Calculated properties

## intermetallic YZnGa(10-12) surface (#194)
r2SCAN+rVV10 results
surface energy per unit area: 1.31 J/m²

## B2 RuGa(111) surface (#221)
r2SCAN meta-GGA results
surface energy per unit area: 2.23 J/m²